Calculated properties

compound & symmetry & system & theory & remark & highest optical phonon frequency at Γ [cm^-1] \\
\hline
CaS$_3$ & Aea2, #41 & - & DFT (r2SCAN) & without LO-TO splitting & 494 \\
Sc$_2$Ni$_2$Ge & Immm, #71 & (010) in-plane biaxial strain of +2% & DFT (r2SCAN) & without LO-TO splitting & 269 \\